Crystal  System  Theory  Remark  O 1s BE (vs. E_vac of the adsorbate-free surface, one-point calibration to experiment) [eV]  EB(O 1s) − EB(substrate O 1s) [eV]
hydroxylated (001) face of monoclinic-phase HfO2 bearing 7.6 bridging OH groups per square nanometer  surface O atom (bonded to 2 Hf, and to Hf of the adsorbate; 0.7 Å below the adsorbate-free surface's top heavy atom; one of 2 alike) beside the adsorbed product of the step O-Hf(NMe2)3* + H2O → O-Hf(NMe2)2(OH)* + HNMe2 (earlier: Hf(NMe2)4 binds at O-H and loses NMe2 as HNMe2), coverage 0.95 per nm²  PBEsol ΔSCF on r2SCAN+rVV10 geometries  its lab check passed, but had no case like this; the product may have lower forms  534.95  -0.45